First-principles data

- Zr₃Ta₅C₈ (Cm), neutral Zr_{Ta} defect (site 3 of 5), 48-atom cell, from the pure elements: HSE (remark: doubtful: it includes the strain energy of another functional's geometry) formation energy -0.61 eV
- CaBi (P4/mmm), neutral V_{Bi} defect, 32-atom cell, Bi-rich: GGA-PBEsol (remark: doubtful) formation energy 1.19 eV
- Ga₅AlN₅P (Cm), neutral V_{N} defect (site 3 of 5), 36-atom cell, from the pure elements: GGA-PBEsol formation energy 2.38 eV
- HfIr2Zn (Fm-3m), neutral Zn vacancy, 32-atom cell, from the pure elements: r2SCAN+SOC formation energy 2.47 eV
- SrMg₄La (F4̄3m), neutral Oᵢ defect, 24-atom cell, from the pure elements: GGA-PBEsol formation energy -4.79 eV
- ordered Cd₂Sn₂.₅Ge₀.₅O₈ (P1̄), neutral Geᵢ defect, 26-atom cell, from the pure elements: SevenNet-l3i5 (machine-learned potential) formation energy 0.65 eV
- Rh₄Cu₅ (I4/mmm), neutral V_{Cu} defect (next to 4 Cu and 8 Rh), 27-atom cell, Rh-rich: GGA-PBEsol formation energy 1.64 eV
- HfV2P (Cmcm), neutral V vacancy, 24-atom cell, from the pure elements: DFT-LDA (remark: doubtful: it includes the strain energy of another functional's geometry) formation energy 3.08 eV
- CsCuC₂ (P4₂/mmc), neutral V_{C} defect, 32-atom cell, from the pure elements: GGA-PBEsol formation energy 3.85 eV
- Zr₃Co₂PdAl₃ (P31m), neutral V_{Zr} defect, 27-atom cell, from the pure elements: GGA-PBEsol formation energy 3.80 eV
- SnGeSi3 (C2/m), neutral Sn vacancy, 30-atom cell, from the pure elements: mBEEF (remark: doubtful: it includes the strain energy of another functional's geometry) formation energy 2.08 eV
- Ti₃Bi (Pm3̄n), neutral V_{Bi} defect, 32-atom cell, Ti-rich: SG4 (remark: doubtful: it includes the strain energy of another functional's geometry) formation energy 3.50 eV
- In₂Ga₅P₂As₅ (Imm2), neutral V_{As} defect (site 5 of 5), 28-atom cell, from the pure elements: MACE-MPA-0 (machine-learned potential) formation energy 2.49 eV
- ordered Mg₀.₂₅Cd₀.₁₂₅Zn₀.₆₂₅O (P3m1), neutral V_{Zn} defect (site 2 of 5), 64-atom cell, from the pure elements: PET-OMat-S (machine-learned potential) formation energy 5.34 eV
- Y₆As₂PS₃ (P1̄), neutral V_{Y} defect (next to 3 As and 3 S), 36-atom cell, from the pure elements: r2SCAN-L (remark: doubtful: it includes the strain energy of another functional's geometry) formation energy 2.43 eV
- PbSnSSe (R3m), neutral V_{S} defect (next to 6 Pb), 32-atom cell, from the pure elements: PET-MAD-S 1.6 (machine-learned potential) formation energy 2.48 eV
- W₃Mo₃RuIr (R3), neutral V_{W} defect, 32-atom cell, from the pure elements: r²SCAN formation energy 2.39 eV
- La2MnIr3P4 (P-4m2), neutral P vacancy (site 1 of 3), 30-atom cell, from the pure elements: PET-OMat-S (machine-learned potential) formation energy 2.01 eV
- Cd5S2Te3 (Imm2), neutral Cd vacancy (next to 4 Te), 30-atom cell, from the pure elements: PET-OMAD-S (machine-learned potential) formation energy 2.19 eV
- InGa₅AlSb₇ (Cm), neutral Sb_{Ga} defect (site 4 of 5), 28-atom cell, from the pure elements: r²SCAN formation energy 2.03 eV
- ScZr₂InN (P4/mmm), neutral Oᵢ defect, 30-atom cell, from the pure elements: GGA-PBEsol formation energy -3.93 eV
- Au₂AgCuIn₂ (P4̄m2), neutral Cuᵢ defect, 24-atom cell, from the pure elements: SevenNet-0 (machine-learned potential) (remark: doubtful: it relaxed to a cell whose proportions differ from the given one's by over 8%) formation energy -0.16 eV
- TiMo (Pmmn), neutral Mo vacancy (8-fold site), 32-atom cell, Ti-rich: SevenNet-l3i5 (machine-learned potential) formation energy 1.92 eV
- ZrCu₅Al₇ (C2), neutral Zr_{Al} defect (next to 9 Al, 4 Cu and 1 Zr), 26-atom cell, from the pure elements: GGA-PBEsol formation energy 0.66 eV